According to rev-vdW-DF2, an ordered monolayer of the carboxylic acid C7HF5O2 (R-COOH → RCOO* + ½ H2, R = pentafluorophenyl) on bare Ru(0001) substrate (3.97 molecules/nm², 2 per cell) has a mean number of bonds to the surface of 2 per molecule and a mean bond length from the molecule's O to the surface's Ru of 2.09 Å.
At the rev-vdW-DF2 level, an ordered monolayer of the thiol C2H6S (R-SH → RS* + H*, R = ethyl, H* on a surface anion) on uncovered (110) surface of TiO₂ with the rutile structure (5.23 molecules/nm², 2 per cell) (remark: sensitive to the slab's thickness; not every molecule is bonded to the surface; protons moved, so the layer isn't quite the equation's product) shows a mean number of bonds to the surface of 0.5 per molecule and a bond length from the molecule's S to the surface's Ti of 2.39 Å.
According to rev-vdW-DF2, an ordered monolayer of the phosphonic acid C7H9O3P (R-PO(OH)2 → RPO3H* + ½ H2, R = benzyl) on bare NiAl(110) (4.33 molecules per nm², 2 per cell) has a mean number of bonds to the surface of 2 per molecule and a mean bond length from the molecule's O to the surface's Al of 1.91 Å.
At the rev-vdW-DF2 level, an ordered monolayer of the alkene C8H8 (C-H* + R-CH=CH2 → C-CH2CH2R*, R = phenyl) on diamond(111) with each outermost C atom bearing one H (4.56 molecules/nm², 2 per cell) shows a mean number of bonds to the surface of 1 per molecule and a mean bond length from the molecule's C to the surface's C of 1.59 Å.
At the rev-vdW-DF2 level, an ordered monolayer of the phosphonic acid C6H2F5O3P (R-PO(OH)2 → RPO3H* + ½ H2, R = pentafluorophenyl) on bare Ta(110) (3.26 molecules per nm², 2 per cell) shows a mean number of bonds to the surface of 4 per molecule and a mean bond length from the molecule's O to the surface's Ta of 2.27 Å.
According to rev-vdW-DF2, an ordered monolayer of the carboxylic acid C13H10O2 (R-COOH → RCOO* + H*, R = biphenyl-4-yl, H* on a surface anion) on HfO₂(001) (monoclinic, clean surface) (2.53 molecules/nm², 2 per cell) (remark: includes a rearrangement of the surface) has a mean number of bonds to the surface of 2 per molecule and a mean bond length from the molecule's O to the surface's Hf of 2.17 Å.
At the rev-vdW-DF2 level, an ordered monolayer of the phosphonic acid C6H7O3P (R-PO(OH)2 → RPO3* + H2, R = phenyl) on bare Ag(111) (3.47 molecules per nm², 1 per cell) shows a mean number of bonds to the surface of 6 per molecule and a mean bond length from the molecule's O to the surface's Ag of 2.35 Å.
According to rev-vdW-DF2, an ordered monolayer of C6H6O (R-OH → RO* + H*, R = phenyl, H* on a surface anion) on bare tetragonal SrTiO3(001), TiO2-ended (4.95 molecules/nm², 3 per cell) has a mean number of bonds to the surface of 1 per molecule and a mean bond length from the molecule's O to the surface's Ti of 1.84 Å.